Relaxed structures from a DFT study of N on P's site at the In core of the 90° Shockley partial in InP (F-43m)

They can include metastable forms and reference structures, such as a clean host or a free molecule. Learned potentials proposed many of the starting structures, and made any amorphous part.

The defect in the dipole's cell (In288NP287, charge +3, net moment 1 μB), relaxed in r2SCAN:
576
Lattice="20.4103 -20.5032 0.021 22.9027 20.5032 -0.0398 0 0 16.707" pbc="T T T"
In 23.62 -16.654 0.018
P 11.412 -10.667 0.027
In 13.832 -9.791 0.012
P 28.305 -7.262 -0.003
P 13.874 -7.203 0.004
In 8.963 -6.364 0.014
In 30.704 -6.423 0.019
P 30.785 -3.86 0.004
P 37.7 -3.925 -0.003
P 8.886 -3.794 0.019
In 3.976 -2.988 0.014
P 19.284 -0.451 0.008
In 1.119 0.428 0.004
P 36.88 2.936 -0.008
P 22.043 2.985 -0.015
In 24.473 3.867 -0.018
P 17.412 6.435 -0.004
P 24.587 6.421 -0.009
P 31.876 6.361 0.038
In 34.302 7.247 -0.005
In 19.82 7.279 -0.011
In 27.013 7.268 -0.003
P 12.651 9.794 -0.011
P 19.834 9.826 -0.001
P 27.053 9.83 -0.007
In 15.045 10.638 0.03
In 22.234 10.692 -0.012
In 29.474 10.687 0.007
P 22.186 13.249 -0.016
P 29.453 13.256 -0.013
In 17.398 14.032 -0.006
In 24.592 14.101 -0.02
P 24.468 16.659 -0.036
In 19.648 17.497 -0.032
P 3.552 -0.448 0.072
In 8.332 0.419 0.06
In 31.86 3.78 0.11
P 15.01 13.181 0.086
In 33.19 -3.082 0.286
P 33.937 -0.612 0.9
P 36.011 -0.626 1.741
P 12.729 -3.668 1.991
In 15.244 -3.001 2.019
P 30.04 -0.495 1.998
P 22.914 -0.434 2.049
In 25.367 0.447 1.983
In 40.865 0.448 2.044
In 9.052 7.297 2.041
P 17.631 -17.507 2.091
In 20.041 -16.65 2.099
P 19.915 -14.096 2.095
P 27.086 -14.072 2.08
In 15.027 -13.27 2.099
In 22.318 -13.242 2.095
P 15.033 -10.685 2.095
P 22.287 -10.686 2.087
P 29.45 -10.672 2.079
In 31.857 -9.885 2.085
In 10.21 -9.766 2.119
In 17.463 -9.838 2.095
In 24.685 -9.823 2.088
P 31.848 -7.353 2.089
P 17.52 -7.266 2.094
P 24.723 -7.268 2.08
P 10.226 -7.169 2.108
In 19.949 -6.419 2.084
In 27.121 -6.42 2.08
In 12.649 -6.284 2.074
P 20.096 -3.854 2.083
P 27.226 -3.863 2.068
P 5.246 -3.815 2.111
In 36.52 -3.138 2.1
In 22.524 -2.979 2.071
In 29.623 -3.036 2.087
P 15.614 -0.446 2.105
In 4.794 0.44 2.124
In 18.118 0.435 2.093
P 4.406 2.98 2.08
P 11.388 3.047 2.109
P 18.445 2.974 2.072
P 25.689 2.993 2.056
In 35.544 3.717 2.079
In 28.152 3.827 2.068
In 6.765 3.889 2.059
In 13.768 3.921 2.136
In 20.868 3.852 2.07
P 35.504 6.317 2.07
P 13.823 6.446 2.083
P 20.982 6.404 2.079
P 28.233 6.394 2.079
In 30.67 7.239 2.131
In 16.23 7.261 2.094
In 23.393 7.28 2.079
P 16.24 9.801 2.112
P 23.432 9.838 2.079
P 30.702 9.825 2.097
In 18.634 10.662 2.09
In 25.846 10.698 2.08
P 18.588 13.212 2.091
P 25.82 13.261 2.071
In 20.976 14.087 2.074
In 28.236 14.125 2.08
P 20.848 16.643 2.057
In 23.236 17.511 2.051
P 22.869 20.059 2.057
In 34.229 -6.531 2.22
In 7.667 -2.928 2.151
P 7.266 -0.383 2.218
In 11.481 0.517 2.239
P 33.028 2.886 2.247
P 34.17 -3.996 2.408
In 32.347 0.418 2.644
N 12.291 -0.423 4.021
In 28.818 0.43 4.031
In 37.095 0.429 3.992
In 11.723 -2.631 4.116
P 26.427 -0.439 4.119
P 39.58 -0.435 4.061
In 21.727 0.438 4.141
P 36.853 2.972 4.148
In 39.293 3.838 4.132
In 24.482 3.858 4.144
P 10.25 6.527 4.144
P 24.456 16.652 4.142
In 19.648 17.529 4.133
P 21.24 -17.522 4.185
In 23.632 -16.657 4.191
P 16.276 -14.104 4.182
P 23.509 -14.106 4.184
In 18.697 -13.253 4.182
In 25.898 -13.247 4.181
P 11.417 -10.679 4.195
P 18.679 -10.691 4.177
P 25.856 -10.699 4.176
In 28.248 -9.863 4.171
In 13.83 -9.778 4.175
In 21.092 -9.838 4.176
P 21.142 -7.277 4.168
P 28.25 -7.325 4.171
P 13.865 -7.183 4.157
In 30.662 -6.586 4.183
In 16.314 -6.376 4.171
In 23.549 -6.411 4.167
In 9.053 -6.198 4.194
P 30.641 -4.065 4.16
P 23.685 -3.853 4.157
P 37.712 -3.899 4.201
P 16.416 -3.798 4.166
P 9.139 -3.564 4.195
In 3.956 -2.991 4.187
In 18.889 -2.996 4.16
In 26.092 -2.988 4.154
P 3.596 -0.442 4.192
P 19.257 -0.446 4.178
In 14.363 0.348 4.207
In 1.171 0.433 4.162
P 14.881 2.899 4.156
P 29.345 2.949 4.178
P 22.047 2.984 4.151
P 7.897 3.087 4.172
In 17.278 3.82 4.165
In 10.24 4.015 4.191
P 17.385 6.374 4.176
P 24.602 6.42 4.158
P 31.873 6.353 4.241
In 19.789 7.248 4.167
In 34.305 7.232 4.164
In 12.652 7.316 4.167
In 27.028 7.286 4.162
P 12.645 9.843 4.17
P 19.822 9.801 4.173
P 27.083 9.858 4.162
In 15.055 10.628 4.208
In 22.221 10.679 4.167
In 29.507 10.745 4.175
P 22.181 13.236 4.161
P 29.532 13.337 4.159
In 17.401 14.051 4.185
In 24.584 14.095 4.156
In 8.398 0.574 4.315
In 31.845 3.772 4.33
P 15.032 13.161 4.261
In 32.927 -3.118 4.486
P 32.246 -0.63 5.124
In 10.966 0.52 5.556
P 30.165 -0.629 5.942
P 36.129 -0.498 6.137
P 17.529 -7.256 6.246
In 12.656 -6.285 6.24
P 20.099 -3.854 6.238
In 29.584 -3.124 6.234
In 22.526 -2.982 6.243
In 7.648 -2.928 6.244
P 22.897 -0.436 6.227
In 40.838 0.435 6.15
In 25.323 0.46 6.226
P 11.435 2.99 6.176
P 18.451 2.969 6.247
P 25.666 3.002 6.241
In 20.873 3.846 6.24
In 13.786 3.905 6.206
In 28.115 3.856 6.236
P 13.83 6.438 6.237
In 9.052 7.31 6.246
In 23.397 7.272 6.245
In 25.847 10.688 6.249
P 25.816 13.251 6.241
In 20.98 14.099 6.246
In 28.23 14.112 6.239
P 20.847 16.657 6.225
In 23.237 17.524 6.228
P 22.879 20.075 6.2
P 17.609 -17.516 6.264
In 20.027 -16.664 6.271
P 19.905 -14.107 6.273
P 27.086 -14.066 6.283
In 22.31 -13.253 6.274
In 15.07 -13.227 6.271
P 15.051 -10.655 6.258
P 22.28 -10.695 6.268
P 29.449 -10.659 6.268
In 31.855 -9.862 6.286
In 10.213 -9.769 6.279
In 17.479 -9.822 6.26
In 24.677 -9.833 6.263
P 24.71 -7.28 6.259
P 31.848 -7.328 6.295
P 10.231 -7.17 6.274
In 19.956 -6.415 6.253
In 27.11 -6.448 6.262
P 27.19 -3.895 6.255
P 5.234 -3.832 6.263
P 12.737 -3.668 6.252
In 15.243 -2.966 6.304
In 36.514 -3.045 6.273
P 7.121 -0.411 6.314
P 15.549 -0.409 6.329
In 4.708 0.438 6.301
In 18.049 0.437 6.254
P 4.392 2.984 6.267
In 35.639 3.842 6.278
In 6.751 3.892 6.274
P 20.985 6.401 6.251
P 28.222 6.416 6.257
P 35.554 6.404 6.253
In 16.231 7.263 6.265
In 30.656 7.266 6.304
P 16.243 9.803 6.293
P 23.433 9.831 6.251
P 30.698 9.844 6.268
In 18.639 10.657 6.261
P 18.6 13.205 6.263
In 34.241 -6.519 6.364
P 33.216 2.942 6.428
P 34.195 -3.978 6.482
In 33.846 0.466 6.818
P 10.747 -0.427 8.009
P 26.617 -0.43 8.24
In 29.114 0.438 8.181
In 37.371 0.405 8.17
In 13.834 -9.797 8.346
P 21.14 -7.268 8.346
P 13.88 -7.213 8.312
In 16.331 -6.421 8.341
In 23.549 -6.403 8.347
P 16.487 -3.859 8.339
P 23.691 -3.84 8.335
In 18.931 -2.999 8.334
In 26.1 -2.961 8.335
In 11.298 -2.942 8.284
P 19.3 -0.454 8.289
P 39.764 -0.449 8.284
In 21.727 0.442 8.301
P 36.882 2.937 8.346
P 7.943 2.992 8.342
P 22.051 2.986 8.327
P 29.377 2.979 8.303
P 14.942 3.131 8.331
In 10.289 3.902 8.267
In 17.36 3.902 8.339
In 24.478 3.868 8.329
In 39.297 3.851 8.327
P 10.262 6.44 8.304
P 24.589 6.422 8.339
In 34.301 7.247 8.344
In 12.651 7.276 8.326
In 19.826 7.285 8.342
In 27.014 7.269 8.348
P 12.651 9.807 8.337
P 27.052 9.831 8.344
In 22.239 10.698 8.34
P 22.192 13.255 8.335
P 29.449 13.254 8.338
In 17.4 14.035 8.346
In 24.597 14.108 8.33
P 24.476 16.666 8.314
In 19.65 17.499 8.321
P 21.232 -17.524 8.362
In 23.621 -16.656 8.373
P 16.28 -14.092 8.364
P 23.513 -14.1 8.364
In 18.701 -13.244 8.363
In 25.891 -13.204 8.357
P 11.412 -10.668 8.372
P 18.675 -10.681 8.354
P 25.876 -10.656 8.354
In 21.091 -9.831 8.355
In 28.273 -9.805 8.354
P 28.304 -7.256 8.355
In 8.958 -6.369 8.368
In 30.705 -6.422 8.372
P 30.785 -3.858 8.358
P 37.702 -3.922 8.351
P 8.875 -3.802 8.362
In 3.985 -2.98 8.36
P 3.601 -0.435 8.415
In 1.153 0.429 8.354
In 8.295 0.445 8.397
P 17.425 6.438 8.351
P 31.875 6.36 8.388
P 19.84 9.833 8.352
In 15.047 10.643 8.381
In 29.472 10.686 8.359
P 15.012 13.186 8.438
In 14.621 0.628 8.479
In 31.859 3.78 8.461
In 33.19 -3.081 8.639
P 33.936 -0.611 9.254
In 11.941 0.639 9.98
P 36.01 -0.624 10.095
P 12.742 -3.748 10.304
In 25.373 0.448 10.326
P 17.635 -17.505 10.446
P 19.916 -14.096 10.45
P 27.088 -14.065 10.432
P 15.028 -10.683 10.442
P 22.287 -10.685 10.443
P 29.453 -10.678 10.43
In 31.857 -9.882 10.438
In 17.461 -9.842 10.444
In 24.685 -9.822 10.444
P 31.848 -7.35 10.442
P 17.518 -7.271 10.44
P 24.721 -7.267 10.436
In 19.946 -6.419 10.434
In 27.121 -6.419 10.439
In 12.664 -6.339 10.391
P 20.098 -3.854 10.43
P 27.224 -3.861 10.423
In 15.252 -2.985 10.395
In 22.526 -2.976 10.421
In 29.622 -3.036 10.442
P 15.835 -0.468 10.421
P 30.034 -0.494 10.353
P 22.923 -0.431 10.375
In 18.24 0.44 10.403
In 40.878 0.451 10.394
P 4.406 2.971 10.434
P 18.488 2.985 10.42
P 25.69 2.994 10.407
P 11.417 3.086 10.39
In 35.542 3.717 10.431
In 28.152 3.824 10.42
In 6.755 3.898 10.408
In 20.896 3.863 10.419
In 13.782 3.986 10.421
P 35.502 6.316 10.421
P 20.997 6.414 10.43
P 28.232 6.391 10.43
P 13.839 6.501 10.434
In 9.06 7.289 10.384
In 16.25 7.286 10.441
In 23.404 7.286 10.43
P 23.436 9.843 10.431
P 30.698 9.815 10.447
In 18.644 10.676 10.441
In 25.848 10.7 10.432
P 18.595 13.224 10.444
P 25.819 13.263 10.423
In 20.982 14.095 10.426
In 28.233 14.123 10.429
P 20.854 16.65 10.409
In 23.243 17.516 10.402
P 22.888 20.065 10.403
In 20.045 -16.65 10.454
In 15.024 -13.268 10.451
In 22.319 -13.242 10.452
In 10.207 -9.782 10.468
P 10.225 -7.191 10.454
P 5.241 -3.815 10.461
In 36.52 -3.136 10.454
In 7.659 -2.93 10.488
In 4.838 0.432 10.488
In 30.668 7.232 10.482
P 16.25 9.822 10.464
In 34.23 -6.529 10.573
P 7.325 -0.377 10.601
P 33.026 2.885 10.6
P 34.17 -3.994 10.762
In 32.342 0.417 10.997
P 12.339 -0.448 12.277
In 37.097 0.43 12.344
P 39.583 -0.433 12.407
In 28.811 0.429 12.387
P 21.244 -17.522 12.541
In 23.638 -16.662 12.548
P 16.272 -14.099 12.536
P 23.514 -14.11 12.539
In 18.695 -13.252 12.535
In 25.901 -13.247 12.536
P 11.414 -10.687 12.548
P 18.675 -10.69 12.53
P 25.858 -10.7 12.531
In 28.254 -9.874 12.527
In 13.828 -9.786 12.53
In 21.088 -9.835 12.529
P 21.137 -7.274 12.522
P 28.252 -7.334 12.526
P 13.856 -7.194 12.513
In 30.663 -6.588 12.539
In 16.31 -6.4 12.521
In 23.544 -6.407 12.522
In 9.024 -6.27 12.546
P 30.64 -4.066 12.515
P 16.43 -3.826 12.515
P 23.683 -3.848 12.511
In 3.956 -2.991 12.541
In 18.902 -2.997 12.512
In 26.09 -2.983 12.509
In 11.613 -2.935 12.454
P 19.351 -0.456 12.507
P 3.612 -0.44 12.548
P 26.416 -0.434 12.476
In 1.183 0.433 12.514
In 14.712 0.45 12.494
In 21.791 0.44 12.492
P 29.342 2.947 12.532
P 14.933 2.996 12.468
P 22.063 2.989 12.507
P 36.852 2.973 12.501
P 7.884 3.083 12.519
In 39.292 3.842 12.485
In 17.328 3.862 12.501
In 24.492 3.861 12.499
In 10.24 3.978 12.5
P 17.411 6.407 12.525
P 24.604 6.42 12.513
P 10.256 6.502 12.483
In 34.303 7.226 12.517
In 12.647 7.323 12.517
In 19.812 7.267 12.517
In 27.028 7.279 12.516
P 12.643 9.85 12.525
P 19.832 9.817 12.525
P 27.073 9.847 12.516
In 22.23 10.687 12.52
In 29.496 10.721 12.527
P 22.184 13.243 12.515
P 29.506 13.305 12.513
In 17.403 14.054 12.538
In 24.587 14.098 12.51
P 24.457 16.655 12.497
In 19.651 17.531 12.486
P 37.714 -3.896 12.554
P 9.061 -3.656 12.552
P 31.87 6.349 12.595
In 15.056 10.632 12.56
P 15.033 13.165 12.615
In 31.842 3.769 12.684
In 32.926 -3.119 12.84
In 8.347 0.573 12.788
P 32.243 -0.63 13.478
In 10.866 0.653 14.05
P 30.161 -0.63 14.296
P 36.129 -0.499 14.488
In 40.835 0.436 14.499
In 13.793 3.929 14.517
P 22.874 20.074 14.545
P 17.608 -17.515 14.616
In 20.026 -16.663 14.624
P 19.905 -14.106 14.626
P 27.09 -14.069 14.639
In 22.31 -13.252 14.625
In 15.067 -13.222 14.628
P 22.279 -10.694 14.619
P 29.456 -10.683 14.623
P 15.045 -10.648 14.622
In 31.855 -9.867 14.645
In 10.21 -9.785 14.636
In 17.476 -9.826 14.617
In 24.677 -9.833 14.616
P 17.525 -7.26 14.605
P 24.709 -7.279 14.612
P 10.226 -7.193 14.632
In 19.951 -6.415 14.61
In 27.11 -6.449 14.614
In 12.658 -6.326 14.624
P 5.214 -3.851 14.622
P 20.101 -3.851 14.597
P 27.188 -3.896 14.608
P 12.72 -3.726 14.639
In 29.582 -3.125 14.588
In 7.624 -2.961 14.625
In 15.23 -3.017 14.63
In 22.528 -2.978 14.6
In 36.513 -3.045 14.626
P 15.751 -0.472 14.609
P 22.898 -0.432 14.61
In 18.215 0.436 14.592
In 25.324 0.461 14.594
P 4.398 2.979 14.626
P 18.464 2.982 14.599
P 25.666 3.003 14.602
P 11.432 3.082 14.554
In 35.638 3.843 14.632
In 6.758 3.892 14.629
In 20.887 3.854 14.597
In 28.114 3.854 14.594
P 20.99 6.406 14.606
P 28.22 6.413 14.613
P 35.552 6.405 14.609
P 13.837 6.456 14.588
In 9.067 7.279 14.598
In 16.238 7.276 14.61
In 23.401 7.273 14.601
P 16.246 9.813 14.647
P 23.431 9.83 14.607
P 30.694 9.834 14.624
In 18.643 10.662 14.614
In 25.845 10.682 14.605
P 18.601 13.208 14.617
P 25.807 13.243 14.597
In 20.981 14.1 14.6
In 28.221 14.095 14.597
P 20.847 16.658 14.579
In 23.236 17.524 14.583
P 31.848 -7.332 14.651
In 34.24 -6.521 14.719
P 7.073 -0.456 14.744
In 4.679 0.429 14.689
In 30.654 7.259 14.66
P 34.194 -3.98 14.835
P 33.215 2.941 14.782
In 33.845 0.465 15.17
In 29.114 0.438 16.538
In 37.37 0.404 16.522
P 39.762 -0.45 16.635
P 26.617 -0.43 16.605
P 10.897 -0.342 16.618
P 21.229 -17.522 16.716
P 16.279 -14.091 16.717
P 23.513 -14.099 16.715
In 18.7 -13.243 16.716
In 25.893 -13.206 16.712
P 18.675 -10.68 16.71
P 25.877 -10.659 16.706
In 21.09 -9.83 16.707
In 28.275 -9.813 16.701
P 21.139 -7.267 16.701
In 16.33 -6.426 16.703
In 23.549 -6.403 16.701
P 16.486 -3.861 16.684
P 23.691 -3.84 16.692
In 18.933 -3.001 16.691
In 26.1 -2.961 16.689
In 11.299 -2.896 16.66
In 21.72 0.441 16.692
In 14.98 0.674 16.672
P 7.943 2.969 16.696
P 29.378 2.979 16.66
P 14.896 3.15 16.683
In 10.279 3.891 16.662
In 17.352 3.903 16.688
In 39.295 3.851 16.68
P 10.262 6.429 16.685
In 12.65 7.262 16.686
